{"formula": "NH2(ads) → NH(ads) + H(ads) on the Ru(0001) surface", "xc": "RPBE//rev-vdW-DF2", "activation energy from the adsorbed reactant [eV]": 0.79}
{"formula": "nitrogen-on-oxygen substitutional defect in amorphous indium-gallium-zinc oxide (In:Ga:Zn molar ratio of 5:1:3)", "case": "at an O site with original bond lengths of 1.91 and 1.99 Å (Zn–O) and 2.25 Å (In–O)", "xc": "HSE06", "remark": "a learned potential made the glass; not checked against measurements, and a related check on crystals missed; the RPA puts such levels lower in energy; one site in one model", "charge-state transition level (+/−) under the CBM [eV]": 0.39}
{"formula": "VSi2", "sg": "P6_222", "case": "freestanding (10-10) thin film (t = 0.35 nm), [1-210] transport at 300 K, 5-atomic-layer slab with two Si-terminated surfaces, each cleaved 0.64 Å above the underlying Si layer", "xc": "RPBE on rescaled r²SCAN geometries", "remark": "not checked against measurements; functionals differ widely on its moments", "ballistic conductance per unit width [G₀/nm]": 3.04, "ballistic Landauer conductance per cross-sectional area G/A [×10¹⁵ S/m²]": 0.668, "(G_bal/A)/(G_bal/A)_bulk": 1.60, "σ/σ_bulk in the constant relaxation time approximation with τ = τ_bulk": 3.07, "majority-spin fraction of the ballistic conductance [%]": 59}
{"formula": "B-substituted wurtzite GaN (12.5% cation-site substitution)", "case": "no applied stress, one quasirandom Ga42B6N48 supercell, single-domain homogeneous reversal by way of the h-BN-type structure", "xc": "r2SCAN", "remark": "the same calculation in r2SCAN+rVV10 missed its lab check; real films switch at far lower fields", "intrinsic Ec from the steepest slope of the path (forward) [MV/cm]": 35.9, "intrinsic Ec from the steepest slope of the path (backward) [MV/cm]": 35.9}